First-principles data

RPBE//rev-vdW-DF2 gives the reaction CH3OH* → CH2OH* + H* on Si-terminated tetragonal MoSi2(112) an activation barrier relative to the adsorbed reactant of 1.68 eV and an apparent activation barrier, referenced to the gas-phase reactant of 1.48 eV. r2SCAN+rVV10//rev-vdW-DF2 gives the reaction CH2NH2* → CH2* + NH2* on Mo(111) (remark: the same calculation in rev-vdW-DF2 missed its lab check) an activation barrier relative to the adsorbed reactant of 0.92 eV. RPBE//rev-vdW-DF2 predicts that Ti(NH3)Br(ads) → Ti(NH2)Br(ads) + H(ads) on TiN(100) with mixed N/Ti termination has an activation barrier relative to the adsorbed reactant of 0.67 eV. rev-vdW-DF2 gives the reaction Al(EtCp)I* → AlI* + (EtCp)* on Al/Ni-terminated NiAl(110) (remark: this method missed its lab check) an activation barrier relative to the adsorbed reactant of 0.56 eV. r2SCAN+rVV10//rev-vdW-DF2 predicts that the reaction Ru(hfac)* → Ru(CF3C(O)CC(CF3)O)* + H* on Ru(0001) (hfac: hexafluoroacetylacetonate) (remark: the same calculation in rev-vdW-DF2 missed its lab check) has an activation barrier relative to the adsorbed reactant of 0.45 eV. optB88-vdW//rev-vdW-DF2 predicts that H2_ad → 2 H_ad on Ir(111) with a preadsorbed Zn layer of 15.5 atoms nm⁻² (in-plane cell area 1.03 nm²) (remark: the same calculation in rev-vdW-DF2 missed its lab check on clean surfaces' barriers; only an estimate, as no saddle converged) has an activation barrier relative to the adsorbed reactant of 1.53 eV, a reverse activation energy relative to the separately adsorbed products of 0.61 eV and an apparent activation barrier, referenced to the gas-phase reactant of 1.49 eV. r2SCAN+rVV10//rev-vdW-DF2 gives *CoH(PF3) → *Co(PF3) + *H on CoSi2(111) (Si-terminated) (remark: the same calculation in rev-vdW-DF2 missed its lab check) an activation barrier relative to the adsorbed reactant of 0.18 eV. rev-vdW-DF2 gives the reaction SiF* → F* + Si* on Si/Ti-terminated C54-TiSi2(131) (axes a < b < c) (remark: this method missed its lab check; the saddle is mainly another motion than the bond's breaking) an activation barrier relative to the adsorbed reactant of 0.11 eV. rev-vdW-DF2 gives *CH3Br → *CH3 + *Br on TaSi2(10-12) (Si-terminated) (remark: this method missed its lab check) an activation barrier relative to the adsorbed reactant of 0.84 eV and an apparent activation barrier, referenced to the gas-phase reactant of 0.40 eV. optB88-vdW//rev-vdW-DF2 gives the elementary step CH3CH* + * → CH2CH* + H* on W(110) (remark: the same calculation in rev-vdW-DF2 missed its lab check) an activation barrier relative to the adsorbed reactant of 0.21 eV. rev-vdW-DF2 predicts that the dissociation step *CCCO → *C2 + *CO on the (211) facet of Rh (remark: this method missed its lab check) has an activation barrier relative to the adsorbed reactant of 0.51 eV. r2SCAN+rVV10//rev-vdW-DF2 gives *WBr4 → *WBr3 + *Br on t-WSi2(112) (tetragonal phase, Si-terminated) (remark: the same calculation in rev-vdW-DF2 missed its lab check; the surface itself rearranges; the saddle has no imaginary mode on a rigid slab; the saddle is mainly another motion than the bond's breaking; further bonds break past the saddle; the top lies below the separated reactants or products) an activation barrier relative to the adsorbed reactant of -0.01 eV. rev-vdW-DF2 gives dissociation of cyclo[CH(SiI2)CHCHCHCH]* into cyclo[CH(SiI)CHCHCHCH]* and I* on the Ni-terminated (100) slab of δ-Ni2Si (b < a < c) (remark: this method missed its lab check) an activation barrier relative to the adsorbed reactant of 0.06 eV. rev-vdW-DF2 gives the reaction ScCp2* → Sc(cyclo[CCHCHCHCH])(Cp)* + H* on Al/Sc-terminated Al3Sc(111) (remark: this method missed its lab check) an activation barrier relative to the adsorbed reactant of 0.83 eV. rev-vdW-DF2 predicts that the reaction Al(C2H5)(dmap)* → Al(dmap)* + C2H5* on Al-terminated θ-CuAl2(001) (dmap: 1-dimethylamino-2-propoxide) (remark: this method missed its lab check) has an activation barrier relative to the adsorbed reactant of 0.51 eV. r2SCAN+rVV10//rev-vdW-DF2 predicts that the reaction Al(C2H5)(acac)* → Al(C2H5)* + acac* on Al-terminated RuAl(100) (acac: acetylacetonate) (remark: the same calculation in rev-vdW-DF2 missed its lab check; only an estimate, as no saddle converged) has an activation barrier relative to the adsorbed reactant of 2.66 eV. RPBE//rev-vdW-DF2 gives the reaction CH3CHCH* → CH2CHCH* + H* on Al/Ir-terminated IrAl(110) an activation barrier relative to the adsorbed reactant of 1.06 eV.